Calculated properties

PbO in F-43m was studied in TASK, where its calculated band gap equals 1.42 eV. In the lab, PbO (phase not stated) shows a band gap of 2.8 eV.